Computed values

zinc-blende cadmium monosulfide, molybdenum interstitial
functional: r2SCAN with HSE06 band edges
remark: a lower state may be missing; less sure for a partly filled d or f shell
transition level above valence band (+2/+1): 1.45 eV
transition level below conduction band (+2/+1): 0.66 eV

free pair of neutral boron and potassium atoms, lowest state found, head-on (180° c.m. scattering), c.m. energies
functional: scalar-relativistic Hartree-Fock
remark: not checked against measurements
distance of closest approach (at 1000 eV): 0.3001 Å
distance of closest approach (at 3000 eV): 0.172 Å

beta-trisilicon tetranitride, complex formed by a hydrogen interstitial and a carbon dopant on a silicon site, charge 0, spin 1/2, about Cs symmetry, nucleus: C with 3 N at 1.44 to 1.47 Å, part of the defect and with the most spin
functional: r2SCAN on HSE06 geometries
remark: this charge is never the stable one
net spin on the atom (in its Voronoi cell): 0.619 electrons

gas-phase electron-impact dissociative ionization e + GaH3(CO) → GaH2(CO)⁺ + H + 2e
functional: PBE0-D3(BJ)//ωB97X-D3(BJ)
remark: not checked against measurements
thermochemical threshold energy at 0 K: 9.89 eV

low-density amorphous InGaZnO4 (5.53 g/cm³), O atom (bonded to 1 In, 1 Ga and 1 Zn; 2.65 Å from the defect) at interstitial H (charge -1; as a hydroxyl; nearest metals Zn at 2.4 Å, In at 2.5 Å, In at 2.5 Å, In at 2.6 Å and Ga at 2.9 Å)
functional: LAK on r2SCAN geometries
remark: such values missed their lab check; a learned potential made the glass; it may ionize in a larger cell; metals trap two of the electrons, and in HSE06 such forms are almost never as stable as charge +1
quadrupole coupling C_Q of ¹⁷O: 3.93 MHz

loss of one H atom from adsorbed CH2C(CH)N to the Mo(111) surface, leaving CHC(CH)N* and H*
functional: r2SCAN+rVV10//rev-vdW-DF2
remark: not checked against measurements
reaction energy (each species adsorbed separately): -0.26 eV

B33 TiNi (space group Cmcm), axes a < c < b
functional: PBEsol + Boltzmann transport with electron-phonon scattering
remark: the same calculation in r2SCAN missed its lab check on Hall coefficients for a constant mean free path
ordinary weak-field Hall coefficient at 295 K (negative if electron-like) (field along a): -7.88 ×10⁻¹⁰ m³/C
ordinary weak-field Hall coefficient at 295 K (negative if electron-like) (field along b): 5.55 ×10⁻¹⁰ m³/C
ordinary weak-field Hall coefficient at 295 K (negative if electron-like) (field along c): -4.45 ×10⁻¹⁰ m³/C
ordinary weak-field Hall coefficient at 295 K (negative if electron-like) (averaged over directions): -2.26 ×10⁻¹⁰ m³/C
phonon-limited Hall mobility at 295 K (from the means over directions): 6.9 cm²/(V s)

bare monoclinic HfO2(001), C atom (bonded to 2 H, O and C) of intact adsorbed EtOH, coverage 0.95 per nm²
functional: r2SCAN ΔSCF on r2SCAN+rVV10 geometries
remark: its lab check passed, but had no case like this; the surface is metastable, as it has a lower form; at best metastable, as a reacted form is lower
core-level C 1s binding energy (from the vacuum level of the adsorbate-free surface, calibrated to one measured line): 292.59 eV

I-elimination step cyclo[CH(SiI3)CHCHCHCH]* → cyclo[CH(SiI2)CHCHCHCH]* + I* on a NiSi(111) slab with Ni/Si termination
functional: rev-vdW-DF2
remark: not checked against measurements
reaction energy (each species adsorbed separately): -1.58 eV

the first intermediate in the aqueous cleavage of the Ge-O bond of Ge(OGeH3)(OH)2-OGeH3 (a cluster model of GeO2) by H2O2 (keeping its O-O bond), 3 further explicit waters, etchant at 1 mol/L, associative path; at this point: adduct
functional: B3LYP-D4/C-PCM
Ge-O distance (bond to the leaving group): 1.780 Å

Ir(cyclo[CCHCHCHCH])(CH2CHCHCH2) adsorbed on Ir(111)
functional: rev-vdW-DF2
shortest bond from adsorbate Ir to surface Ir: 2.43 Å
shortest bond from adsorbate C to surface Ir: 2.13 Å
longest Ir-C bond length within the adsorbate: 2.04 Å
longest C-C bond length within the adsorbate: 1.52 Å

wurtzite-structure Al0.75Sc0.25N with 6.25% cation-site occupancy by hafnium and 2.08% charge-compensating metal-site vacancies, (0001) film, -1% biaxial strain, one Al32Sc12Hf3N48 SQS
functional: r2SCAN+rVV10
remark: the same calculation in HSE06 missed its lab check
theoretical band gap (counting any defect levels): 2.85 eV

Ag at the Σ7 (321)[-111] symmetric tilt grain boundary in fcc Cu, substituting on the most open Cu site, one solute atom per 0.96 nm²
functional: r²SCAN
remark: this method missed its lab check
segregation energy from a substitutional site in bulk Cu (negative if bound): -0.56 eV

Mg and Ti co-doped wurtzite GaN (12.5% and 12.5% of cation sites, respectively), single-domain, fully relaxed Ga36Mg6Ti6N48 supercell, one special quasi-random structure
functional: r2SCAN+rVV10
clamped-ion piezoelectric constant e33: -0.87 C/m²
internal-strain part of the piezoelectric constant e33: 1.98 C/m²
clamped-ion elastic constant C33: 413 GPa

rock-salt ScBi (space group Fm-3m)
functional: r2SCAN + Boltzmann transport with electron-phonon scattering
remark: this method missed its lab check on Hall coefficients for a constant mean free path; without dispersion, so weakly bound layers or chains may lie too far apart
ordinary weak-field Hall coefficient at 295 K (negative if electron-like): 9.27 ×10⁻¹⁰ m³/C
phonon-limited Hall mobility at 295 K: 47 cm²/(V s)

amorphous-phase HfSiO4, one He atom
functional: PBE0-D3(BJ) on r2SCAN+rVV10 geometries
remark: not checked against measurements; a learned potential made the glass
solution energy at the lowest site (from the free gas, negative if bound, median over 5 cells): -0.06 eV